{"formula": "ordered Ga1.5Al1.5NAs2", "sg": "P3m1", "case": "on the lattice of In3Al3N2As4", "xc": "PBEsol", "mean NN distance [Å]": 2.261, "mean first-shell distance at the Ga site [Å]": 2.348}
{"formula": "Hf3ZrO8", "sg": "P-4m2", "case": "-1.5% biaxial strain in the (100) plane, other dimensions held", "xc": "PBE", "mean NN distance [Å]": 2.071, "shortest O nearest-neighbour distance [Å]": 2.065, "distance from oxygen to the furthest atom in its first coordination sphere [Å]": 2.085}
{"formula": "cadmium thioaluminate", "sg": "Fd-3m", "case": "on the lattice of ZnAl2S4", "xc": "PBEsol", "mean NN distance [Å]": 2.370, "mean distance d_avg of the 4 nearest atoms from the Cd site [Å]": 2.395}
{"formula": "Pt3Cd3Sn2", "sg": "Pmm2", "case": "+3% biaxial strain in the (001) plane, other dimensions held", "xc": "PBE", "mean NN distance [Å]": 2.773, "shortest Pt nearest-neighbour distance [Å]": 2.655, "distance from platinum to the furthest atom in its first coordination sphere [Å]": 3.222}
{"formula": "PbSnCSe", "sg": "P3m1", "case": "on the lattice of PbSnCS", "xc": "rev-vdW-DF2", "mean NN distance [Å]": 2.478, "mean distance d_avg of the 4 nearest atoms from the Se site [Å]": 2.806}
{"formula": "ordered Sc0.5Al0.5N", "sg": "C2/m", "case": "+3% biaxial strain in the (001) plane, other dimensions held", "xc": "PBEsol", "mean NN distance [Å]": 2.120, "shortest Sc nearest-neighbour distance [Å]": 2.141, "distance from scandium to the furthest atom in its first coordination sphere [Å]": 2.265}
{"formula": "Hf4Ti2C3N3", "sg": "Pm", "case": "+4.5% shear strain between [001] and [010]", "xc": "PBE", "mean NN distance [Å]": 2.189, "shortest C nearest-neighbour distance [Å]": 2.123, "distance from carbon to the furthest atom in its first coordination sphere [Å]": 2.328}
{"formula": "ordered Ca0.5Ba0.5SnO3", "sg": "P4/mmm", "case": "on the lattice of CaPbSn2O6", "xc": "r2SCAN", "mean NN distance [Å]": 2.180, "mean distance d_avg of the 12 nearest atoms from the Ba site [Å]": 2.907}
{"formula": "MoRu", "sg": "P-6m2", "case": "+2% uniaxial strain along [11-20], other dimensions held", "xc": "PBEsol", "mean NN distance [Å]": 2.719, "shortest Mo nearest-neighbour distance [Å]": 2.719, "distance from molybdenum to the furthest atom in its first coordination sphere [Å]": 2.795}
{"formula": "Ta2WPtSi4", "sg": "Pm", "case": "+1.5% uniaxial strain along [010], other dimensions held", "xc": "PBE", "mean NN distance [Å]": 2.511, "shortest W nearest-neighbour distance [Å]": 2.485, "distance from tungsten to the furthest atom in its first coordination sphere [Å]": 2.637}
{"formula": "NbWO5", "sg": "Amm2", "case": "+2.4% biaxial strain in the (001) plane, other dimensions held", "xc": "PBEsol", "mean NN distance [Å]": 1.944, "shortest Nb nearest-neighbour distance [Å]": 1.917, "distance from niobium to the furthest atom in its first coordination sphere [Å]": 2.031}
{"formula": "TiSnSe4", "case": "2D sheet, -1.6% biaxial strain in its plane", "xc": "PBE", "mean NN distance [Å]": 2.603, "thickness d from the bottommost to the topmost atom [Å]": 3.209, "shortest Ti nearest-neighbour distance [Å]": 2.583, "distance from titanium to the furthest atom in its first coordination sphere [Å]": 2.583}
{"formula": "ordered Sr0.5Ca0.5CuO2", "sg": "P4/mmm", "case": "-3% biaxial strain in the (110) plane, other dimensions held", "xc": "PBEsol", "mean NN distance [Å]": 2.046, "shortest Sr nearest-neighbour distance [Å]": 2.540, "distance from strontium to the furthest atom in its first coordination sphere [Å]": 2.540}
{"formula": "WHfTe4", "sg": "P-6m2", "case": "on the lattice of WReTe4", "xc": "rev-vdW-DF2", "mean NN distance [Å]": 2.793, "mean distance d_avg of the 6 nearest atoms from the Hf site [Å]": 2.844}
{"formula": "ordered Sn0.5Ge0.5N", "sg": "Ima2", "case": "+2.4% shear strain between [001] and [100]", "xc": "PBEsol", "mean NN distance [Å]": 1.953, "shortest N nearest-neighbour distance [Å]": 1.831, "distance from nitrogen to the furthest atom in its first coordination sphere [Å]": 1.906}
{"formula": "LiCaInF6", "sg": "P-31c", "case": "on the lattice of LiCaGaF6", "xc": "PBE", "mean NN distance [Å]": 2.025, "mean distance d_avg of the 6 nearest atoms from the In site [Å]": 2.076}
{"formula": "GaAlAsSb", "sg": "R3m", "case": "+4.5% shear strain between [1-100] and [11-20]", "xc": "PBEsol", "mean NN distance [Å]": 2.499, "shortest As nearest-neighbour distance [Å]": 2.459, "distance from arsenic to the furthest atom in its first coordination sphere [Å]": 2.542}
{"formula": "KScAu2Al2", "sg": "Cm", "case": "on the lattice of KEuAu2Al2", "xc": "PBE", "mean NN distance [Å]": 2.741, "mean distance d_avg of the 16 nearest atoms from the Sc site [Å]": 3.509}
{"formula": "ordered Pt2Ge1.5Si1.5", "sg": "P-6m2", "case": "+3% uniaxial strain along [11-20], other dimensions held", "xc": "PBE", "mean NN distance [Å]": 2.548, "shortest Pt nearest-neighbour distance [Å]": 2.496, "distance from platinum to the furthest atom in its first coordination sphere [Å]": 2.802}
{"formula": "ordered In0.75Ga0.25Se0.75S0.25", "sg": "P3m1", "case": "+2.4% biaxial strain in the (0001) plane, other dimensions held", "xc": "PBE+D3(BJ)", "mean NN distance [Å]": 2.607, "shortest In nearest-neighbour distance [Å]": 2.569, "distance from indium to the furthest atom in its first coordination sphere [Å]": 2.805}
{"formula": "Sc2InGaO6", "sg": "Cm", "case": "+1.5% uniaxial strain along [010], other dimensions held", "xc": "PBE", "mean NN distance [Å]": 1.994, "shortest In nearest-neighbour distance [Å]": 2.049, "distance from indium to the furthest atom in its first coordination sphere [Å]": 2.306}
{"formula": "NbW2S6", "case": "sheet, +2.4% uniaxial strain along a shortest lattice vector, other dimensions held", "xc": "LDA", "mean NN distance [Å]": 2.389, "thickness d from the bottommost to the topmost atom [Å]": 3.079, "shortest Nb nearest-neighbour distance [Å]": 2.431, "distance from niobium to the furthest atom in its first coordination sphere [Å]": 2.446}
{"formula": "Ni3AuAg2", "sg": "P-3m1", "case": "on the lattice of Ni3AuIn2", "xc": "PBE", "mean NN distance [Å]": 2.685, "mean distance d_avg of the 14 nearest atoms from the Ag site [Å]": 2.877}
{"formula": "WTeSe6", "case": "sheet", "xc": "PBEsol", "mean NN distance [Å]": 2.466, "thickness d from the bottommost to the topmost atom [Å]": 8.353, "unit cell dimension a [Å]": 4.972, "b [Å]": 5.096, "mean first-shell distance at the Se site [Å]": 2.560}
{"formula": "Sn2Ga2O5", "sg": "P-3m1", "case": "on the lattice of Ge2Ga2O5", "xc": "rev-vdW-DF2", "mean NN distance [Å]": 2.157, "mean distance d_avg of the 6 nearest atoms from the Sn site [Å]": 2.453}
{"formula": "hafnium silicon selenide", "sg": "P4/nmm", "case": "+2% biaxial strain in the (001) plane, other dimensions held", "xc": "PBEsol", "mean NN distance [Å]": 2.712, "shortest Se nearest-neighbour distance [Å]": 2.774, "distance from selenium to the furthest atom in its first coordination sphere [Å]": 3.256}
{"formula": "TiTaO4", "sg": "Cmmm", "case": "on the lattice of YTaO4", "xc": "r2SCAN", "mean NN distance [Å]": 2.078, "mean distance d_avg of the 6 nearest atoms from the Ti site [Å]": 2.177}
{"formula": "zircon gadolinium vanadate", "case": "+2% biaxial strain in the (110) plane, other dimensions held", "xc": "PBE", "mean NN distance [Å]": 1.846, "shortest V nearest-neighbour distance [Å]": 1.734, "distance from vanadium to the furthest atom in its first coordination sphere [Å]": 1.734}
{"formula": "Pd3Cd7", "sg": "Im-3m", "case": "on the lattice of Pd3Ga7", "xc": "r2SCAN", "mean NN distance [Å]": 2.582, "mean first-shell distance at the Cd site [Å]": 2.677}
{"formula": "15R-ZnS", "sg": "R3m", "case": "-3% biaxial strain in the (0001) plane, other dimensions held", "xc": "PBE", "mean NN distance [Å]": 2.308, "shortest Zn nearest-neighbour distance [Å]": 2.308, "distance from zinc to the furthest atom in its first coordination sphere [Å]": 2.324}
{"formula": "WMoSe4", "sg": "C2/m", "case": "-4.5% uniaxial strain along [010], other dimensions held", "xc": "PBE+D3(BJ)", "mean NN distance [Å]": 2.509, "shortest Se nearest-neighbour distance [Å]": 2.506, "distance from selenium to the furthest atom in its first coordination sphere [Å]": 2.537}
{"formula": "tin(II) iodide", "case": "2D sheet", "xc": "PBEsol", "mean NN distance [Å]": 3.163, "thickness d from the bottommost to the topmost atom [Å]": 3.688, "unit cell dimension a [Å]": 4.452, "mean distance d_avg of the 6 nearest atoms from the Sn site [Å]": 3.163}